First-principles data

CrFeRh4Ga2 (space group P4/mmm), Ir substituting for Rh, 1 in 16 by DFT (PBEsol) -> density of states within about 0.4 eV of the Fermi level 0.908 states/eV per atom, spin polarisation near the Fermi level -4.02 %, net spin moment of the cell 30.17 μB, largest spin moment on one atom 3.232 μB
Al8P7As (space group Amm2), Ga substituting for Al (site 6 of 6), 1 in 16 by DFT (LDA) (remark: doubtful: it includes the strain energy of another functional's geometry) -> substitution energy 0.44 eV
CoPt9Cu2 (space group P4/mmm) by DFT (r2SCAN) -> lattice constant a 3.866 Å, lattice constant c 11.60 Å
Co3Mn2Ta (space group Cmmm, orthorhombic) by DFT (r2SCAN) -> bulk modulus 191 GPa